Calculated properties

Task: estimate the PBEsol on HSE06 geometries result for an Al-for-Si substitution adjacent to a Li interstitial in quartz (silicon(IV) oxide) (P3₂21) (charge -1, spin 1/2, about C1 symmetry, nucleus: Al with 4 O at 1.70 to 1.76 Å and 1 Li at 2.56 Å, part of the defect, 5.06 Å from the atom with the most spin) (remark: this charge is never the stable one; the sign means little, as η is near 1).
Answer: ²⁷Al quadrupolar coupling constant 7.55 MHz

Q: What does HISS give for Cl on N's site in wurtzite AlN (P63mc) (net spin 0 μB at charge 0 and 1 μB at charge -1) (remark: such values missed their lab check)?
A: The E_opt (vertical), electron photoionization to the conduction band from charge -1 is 1.53 eV and the Eem^vert (h⁺ capture, initial q = -1) is 5.09 eV.

Q: What does r2SCAN+rVV10 give for polar orthorhombic (Pca21) HfO₂ with Al on 9.38% of the cation sites and V on 9.38% of the cation sites (stress-free, one quasi-random Hf26Al3V3O64 cell) (remark: not checked against measurements)?
A: The a-axis length is 5.264 Å, the unit-cell dimension along the b axis is 4.954 Å and the unit-cell dimension along the c axis is 5.010 Å.

Task: estimate the DFT (r2SCAN) result for Fe on Ta's site in B-Ta2O5 (C2/c).
Answer: r_min(Fe–O), charge state q = +1 1.72 Å, off-center distance of the Fe dopant, charge state +1 0.20 Å, r_min(Fe–O), charge state q = -3 1.93 Å and off-center distance of the Fe dopant, charge state -3 0.04 Å

Task: estimate the r2SCAN ΔSCF on r2SCAN+rVV10 geometries result for a C atom (in C12H31MoN4; bonded to 3 H and N; C-N 1.47 Å; one of 2 alike) of reacted Mo(NtBu)2(NMe2)2 (turned into C12H31MoN4 (with H from the slab, on O)) on Si(100)(2×1) with 0.5 ML OH and 0.5 ML H paired on each dimer, with OH confined to one side of the row (coverage 0.42 per nm²) (remark: not checked against measurements; the surface is metastable, as it has a lower form; other products may be lower).
Answer: C 1s XPS binding-energy shift relative to C bonded to 3 H and N in gaseous (tBuN)2(Me2N)2Mo -0.82 eV, initial-state part of the C 1s shift (relative to C bonded to 3 H and N in gaseous Mo(NtBu)2(NMe2)2) 0.54 eV and final-state (screening) part of the C 1s shift (relative to C bonded to 3 H and N in gaseous Mo(NtBu)2(NMe2)2) -1.36 eV

Task: estimate the HSE06 on r2SCAN geometries result for an O atom (bonded to 3 Ga; to 3 Ga and 1 Zn without the defect; 2.86 Å from the defect) at an O vacancy holding one H (charge +1; as H on metal; the missing O was bonded to 3 Ga; nearest metals Ga at 1.8 Å, Ga at 1.8 Å, Ga at 2.0 Å, Zn at 2.9 Å and Ga at 3.0 Å) in amorphous Ga-Zn oxide (Ga:Zn = 5:1) (remark: such values missed their lab check; a learned potential made the glass).
Answer: ¹⁷O QCC (C_Q) 4.93 MHz

Task: estimate the r2SCAN-D4/SMD//B3LYP-D4 with no outer waters and a literature proton hydration energy result for the aqueous-phase deprotonation [Cr(C₂H₈N₂)(H₂O)₄]³⁺ → [Cr(C₂H₈N₂)(OH)(H₂O)₃]²⁺ + H⁺ (ligand, in any protonation state: ethylenediamine) (remark: the same calculation in ωB97M-V/SMD missed its lab check; the method's mean absolute error on like measurements is 4.0 log units).
Answer: acid ionization constant (pK_a) at 25 °C -3.1

Task: estimate the rev-vdW-DF2 result for Rh(CH₃)(CO)₂(ads) on Rh(100).
Answer: sum of net atomic Bader charges over the adsorbate -0.39 e, work function change upon adsorption at one adsorbate per 1.16 nm² 0.12 eV and largest harmonic frequency of the adsorbed species 2994 cm⁻¹

Task: estimate the HSE06 on r2SCAN geometries result for an O atom (bonded to 1 In and 2 Ga at 1.85 to 2.13 Å) in In-Ga-O in the amorphous phase (In:Ga at. ratio 1:2) (defect-free, quenched sample 6) (remark: such values missed their lab check; a learned potential made the glass).
Answer: ¹⁷O QCC (C_Q) 5.01 MHz

Q: What does DD-r2SCAN give for a vacancy of As in zinc-blende AlAs (F-43m) (net spin 1 μB at charge +2 and 0 μB at charge +1) (remark: one charge is never the lowest (negative U); such values missed their lab check)?
A: The luminescence band width at 0 K for capture of an electron by the defect with charge +2 is 0.23 eV.

Q: What does a mean-field microkinetic model on rev-vdW-DF2 (worse than guessing on published processes) give for thermal ALD of Cu on Cu(111) from Cu(P(CH3)3)(acac), then CH3CH(CH3)OH (doses: 10 Pa for 2 s then 100 Pa for 10 s, with 5 s purges, acac: acetylacetonate) (remark: this model missed its lab check; the model has no sink for the precursor's carbon, so any that stays limits growth; self-limited growth, with solid C favoured; not yet steady; growth that counts as self-limited may still rise with the dose)?
A: The net Cu GPC at 200 °C is 0.31 atoms/nm².

Q: What does r2SCAN+rVV10 give for polar orthorhombic (Pca21) Hf0.5Zr0.5O2 with Al on 6.25% of the cation sites and H on 3.12% of the anion sites (stress-free, one quasi-random Hf15Zr15Al2O62H2 cell)?
A: The effective coordination number of oxygen is 3.3, the mean bond length around O is 2.113 Å, the effective coordination number of hydrogen is 2.7 and the mean bond length around H is 2.064 Å.

Q: What does LC-ωPBE-D3(BJ)/SMD//B3LYP-D4 give for the solution-phase reaction Si(CH₃)₂(CH₂Cl)(OSiH₃) + H₂O → Si(OH)(CH₃)₂(CH₂Cl) + SiH₃(OH) (solvent: water) (undissociated molecules at 1 mol/L in pure water, no explicit solvent) (remark: checked against only a few measurements)?
A: The G(products) − G(reactants) at 25 °C is 10.4 kJ mol⁻¹.

Q: What does DFT (PBEsol) give for the band of the antisymmetric N-C stretch of CH3 bonded to N (mixed with the rock of CH3 bonded to N; the 3rd highest in wavenumber of 3 such; 2 modes per cell) at the reacting site after the step Ti(NMe2)4 → Ti(NMe2)3* + NMe2* on clean Ru(0001) surface (1.0 nm² cell) (remark: the product may have lower forms)?
A: The avg. bond length (stretching bonds) is 1.456 Å.

Q: What does r2SCAN+rVV10//rev-vdW-DF2 give for CoCl₂* → CoCl* + Cl* on I-precovered, Si-terminated CoSi₂(111) (6.3 I/nm²) (1.12 nm² cell) (remark: the same calculation in rev-vdW-DF2 missed its lab check on clean surfaces' barriers; the layer rearranges into a lower form than its reference; the layer has a lower arrangement that the search missed; the saddle has no imaginary mode on a rigid slab; counts from the reactant's rearranged layer; the top may be too high, as its layer is in a higher form than the reactant's)?
A: The activation energy from the adsorbed reactant is 1.00 eV.

Q: What does DFT (r2SCAN) give for O₂ as a molecular interstitial in an amorphous oxide with cation composition In:Zn = 1:2 (remark: a learned potential made the glass; not checked against measurements, and a related check on crystals missed)?
A: The site-to-site spread (1σ) in the 0/-2 transition level for sites next to voids is 0.20 eV and the site-to-site spread (1σ) in the 0/-1 transition level for sites next to voids is 0.31 eV.

Q: What does hybrid DFT (HSE06) give for B on Si's site next to P on Si's site in Si2N2O (Cmc21) (in its lowest form at each charge) (remark: the pair may not be bound; not checked against measurements)?
A: The charge-state -2 relaxation volume, Fermi level pinned to the valence band edge is 0.0 Å³, the relaxation volume for q = -2, EF at the CBM is -18.6 Å³, the biaxial strain coefficient of the formation energy ((001) plane, tensile strain positive) in charge state -2, Fermi energy at the valence-band maximum is -39 meV/% and the dE_f/dε (uniaxial stress ∥ [100], tensile ε > 0, q = -2, EF = E_VBM) is 2 meV/%.

Task: estimate the HSE06 on r2SCAN geometries result for Si migration by the vacancy mechanism in Mo2C (Pbcn) (on Mo's site, paired with a vacancy of Mo, axes a < c < b) (remark: not checked against measurements; a hybrid on so coarse a k-mesh is unreliable in a metal; activation energies built on it missed their lab check).
Answer: migration energy along [001] 3.20 eV and E_saddle,max (solute hops) − E_min (solute–vacancy pair) 3.20 eV

Q: What does r2SCAN on HSE06 geometries give for a Ti-for-Hf substitution in ferroelectric orthorhombic hafnium(IV) oxide (charge -2, spin 1, about C1 symmetry, nucleus: Hf with 7 O at 2.04 to 2.23 Å, 3.88 Å from the atom with the most spin) (remark: the electron may be partly the host's own)?
A: The Voronoi spin population of the atom is 0.006 electrons.

Q: What does rev-vdW-DF2 give for *CH₃CH₂I → *CH₂CH₂I + *H over Co(0001) (remark: this method missed its lab check; the path may rise further; only an estimate, as no saddle converged; a reactant or product has no intact minimum; further bonds break past the saddle)?
A: The activation energy from the adsorbed reactant is 0.27 eV and the apparent activation barrier, referenced to the gas-phase reactant is -0.80 eV.

Task: estimate the DFT (r2SCAN) result for an O atom (bonded to 2 In and 1 Zn; to 3 In and 1 Zn without the defect; 2.85 Å from the defect) at an O vacancy holding one H (charge -1; as H on metal; the missing O was bonded to 3 In and 1 Ga; nearest metals Ga at 1.6 Å, In at 1.8 Å, In at 2.3 Å, In at 2.7 Å and In at 3.4 Å) in amorphous In-Ga-Zn-O (In:Ga:Zn = 3:1:1) (remark: not checked against measurements; a learned potential made the glass; metals trap two of the electrons, and in HSE06 such forms are almost never as stable as charge +1; without the cell's charged background, about 0.2 eV higher per unit of positive charge; with the core hole its sign may differ).
Answer: initial-state contribution to the O 1s binding energy shift from the average over O atoms in the defect-free film -0.47 eV and initial-state O 1s core-level binding energy shift relative to the same atom in the defect-free structure -0.16 eV

Q: What does HSE06 on r2SCAN+rVV10 geometries give for Sr-doped, O-deficient tetragonal ZrO₂ (P42/nmc) with Sr on 6.25% of cation sites and compensating vacancies on 3.12% of O sites (clamped to the polar phase's (111) plane at -2% biaxial strain, in its own lowest orientation, one quasi-random Zr30Sr2O62 cell) (remark: the same calculation in r2SCAN+rVV10 missed its lab check)?
A: The relative energy with respect to the ferroelectric Pca2_1 film is -25.0 meV per formula unit.

Task: estimate the r2SCAN on r2SCAN+rVV10 geometries result for an F atom (bonded to Ge of the surface; accepting an H bond from O) of reacted XeF2 (split into Xe (with no bond to the surface) and 2 × F (on Ge)) on Ge(100)(2×1) with 0.5 ML OH and 0.5 ML H paired on each dimer, with OH confined to one side of the row (coverage 0.78 per nm²) (remark: other products may be lower).
Answer: ground-state QTAIM charge of F -0.78 e, final-state Bader charge of F, including the core-hole charge -0.04 e and screening electrons gained by the adsorbate with the core hole (Bader count, which overstates charge transfer) 0.25

Q: What does LDA on r2SCAN+rVV10 geometries give for a polar Pca2_1 Hf₀.₅Zr₀.₅O₂(001) slab between the (110) faces of two copper electrodes shorted together (8 cation planes thick, ordered alloy, fcc Cu strained to fit the film, abrupt single-domain model, polarization counted from cubic fluorite) (remark: the same calculation in HSE06 missed its lab check)?
A: The electron Schottky barrier height with polarization pointing toward the interface is 1.92 eV and the hole SBH at the interface on the head side of the polarization vector is 2.06 eV.